Calculated properties

When the CuHfInIr$_2$Sn$_2$Ta$_2$(101) surface (#44) is calculated with r2SCAN (remark: may be polar), the surface energy is 1.91 J/m².
We ran r2SCAN+D4 on Ir$_7$Li$_6$Te$_{14}$ (#164) and found that its net spin moment is 0.00 μ_B/atom.
When Mg-site Li (Li$_{\mathrm{Mg}}$) in AsCaIMg (#164) is calculated with r2SCAN+rVV10, against HSE06's band edges, the acceptor charge transition level referenced to the VBM is 0.38 eV, the depth of the defect's deepest level from the nearer band edge is 0.38 eV, the acceptor PL peak energy is 1.76 eV and the classical carrier capture barrier ΔE$_b$ is 1.99 eV.
We ran r2SCAN on the Mo$_3$O$_{12}$Sb$_2$(010) surface (#60) and found that its surface energy is 0.14 J/m².
We ran the study of adsorption in HSE06+D4 (starting from r2SCAN's structures) on the (10-14) surface of RhBO3 (R-3c) (slab: large) and found that its HSE06-D4 adsorption energy of NH$_3$ is -2.48 eV.
When Mg$_{12}$S$_{11}$Te (#65) is calculated with r2SCAN, the volumetric mass density is 2.91 g/cm³ and the cohesion energy is 3.89 eV atom⁻¹.
We ran the study of a defect (r2SCAN, against HSE06's band edges, with one trapped carrier's self-interaction removed) on S-site P (P$_{\mathrm{S}}$) in Al$_2$HgLi$_2$S$_5$ (#8) and found that its formation energy of the defect with the Fermi level at mid-gap, under growth conditions that favour it is 1.11 eV.
We ran r2SCAN+rVV10 on O$_4$RbRe (#60) and found that its ΔE$_f$ is -2.03 eV atom⁻¹. As measured, O4RbRe (I41/a) has a formation enthalpy of -256.9 kcal/mol (298 K).
When the (010) surface of Ni2V2O7 (P21/c) is calculated with r2SCAN+U, the E$_{vac}$ − E$_{VBM}$ is 8.05 eV.
When the IrRhSb(011) surface (#62) is calculated with r2SCAN, the surface energy is 1.25 J/m².
We ran r2SCAN+rVV10 on the BaSe$_2$(100) surface (#205) and found that its surface energy is 0.36 J/m².
When Ge$_3$Ru$_8$Si$_4$Ti (#221) is calculated with revTPSS, the net spin moment is 0.00 μ_B/atom.
We ran r2SCAN on Ac$_3$Cu$_4$Si$_4$ (#59) and found that its modulus of rigidity is 41 GPa and its tensile modulus is 102 GPa.
We ran r2SCAN on the Pt$_4$Re$_3$(10$\bar{1}$0) surface (#176) and found that its surface energy is 2.23 J/m².
We ran r2SCAN on CaO$_3$Rh (#87) and found that its bulk modulus is 154 GPa.
We ran a search for hops corrected in HSE06 (with a learned potential, which alone relaxed some or all structures) on α-Bi2O3 (P21/c) (ion: Cu, by: interstitial, directions: 1) and found that its copper interstitial migration energy along the most favorable pathway (HSE06) is 0.77 eV.